CH2CH2I on CO-precovered Mo(110) (10.7 CO/nm²), 1.12 nm² of surface per periodic cell by RPBE//rev-vdW-DF2 (remark: the same calculation in rev-vdW-DF2 missed its lab check on clean surfaces; an adsorbed state may be short-lived) => coverage-induced change in adsorption energy from the clean surface (positive if weaker) 3.01 eV
atomic H adsorbed on Ir(211) precovered with 1.6 (MeCp) per nm², 1.82 nm² cell by r2SCAN+rVV10//rev-vdW-DF2 (remark: the same calculation in rev-vdW-DF2 missed its lab check on clean surfaces; the clean surface's cell may differ in width) => coverage-induced change in adsorption energy from the clean surface (positive if weaker) 0.01 eV
CHOH coadsorbed with acac on Ru(0001) (acac preadsorbed at 2.5 nm⁻²), 1.59 nm² cell, acac: acetylacetonate by optB88-vdW//rev-vdW-DF2 (remark: the same calculation in rev-vdW-DF2 missed its lab check on clean surfaces; an adsorbed state may be short-lived; the clean surface's cell may differ in width) => coverage-induced change in adsorption energy from the clean surface (positive if weaker) -0.09 eV
WOF4* on Si-terminated tetragonal WSi2(112) with I* preadsorbed at 5.6 nm⁻², 1.24 nm² of surface per periodic cell by optB88-vdW//rev-vdW-DF2 (remark: the same calculation in rev-vdW-DF2 missed its lab check on clean surfaces; the surface itself rearranges; the layer has a lower arrangement that the search missed; may include a further rebuilding of the surface; it binds differently on the clean surface) => coverage-induced change in adsorption energy from the clean surface (positive if weaker) 0.13 eV
HCOOH on CH2CHCH2-precovered Rh(111) (3.0 CH2CHCH2/nm²), 1.01 nm² of surface per periodic cell by RPBE//rev-vdW-DF2 (remark: the same calculation in rev-vdW-DF2 missed its lab check on clean surfaces; an adsorbed state may be short-lived) => coverage-induced change in adsorption energy from the clean surface (positive if weaker) 0.45 eV
Ni(CH2CHCH2)Cp adsorbed on Ni/Si-terminated NiSi(111) precovered with 1.7 CH2CHCH2 per nm², 1.16 nm² of surface per periodic cell by r2SCAN+rVV10//rev-vdW-DF2 (remark: the same calculation in rev-vdW-DF2 missed its lab check on clean surfaces; it binds differently on the clean surface) => coverage-induced change in adsorption energy from the clean surface (positive if weaker) 0.12 eV
Ta(CH3)3Cl2 adsorbed on Cl-precovered (7.9 nm⁻²) Si-terminated TaSi2(10-12), 1.53 nm² of surface per periodic cell by rev-vdW-DF2 (remark: this method missed its lab check on clean surfaces; the surface itself rearranges; the layer rearranges into a lower form than its reference; may include a further rebuilding of the surface; it binds differently on the clean surface) => coverage-induced change in adsorption energy from the clean surface (positive if weaker) 0.83 eV
RhF6 adsorbed on Si-terminated MnP-type RhSi(011) (axes b < a < c) precovered with 7.6 CH3 per nm², 1.58 nm² of surface per periodic cell by optB88-vdW//rev-vdW-DF2 (remark: the same calculation in rev-vdW-DF2 missed its lab check on clean surfaces; the layer rearranges into a higher form than its reference, and a lower one may exist; it may split as it lands; the search may have missed a lower arrangement of the layer) => coverage-induced change in adsorption energy from the clean surface (positive if weaker) 1.61 eV